compound  symmetry  case  functional  mean surface energy [J/m²]  mean tensile surface stress averaged over directions [N/m]
La2Mg4RhIr  Amm2  (001) facet, terminated by a half layer of La over La and 2 Mg and, on the other side, terminated by a half layer of La over 2 Mg  r²SCAN  0.86  1.1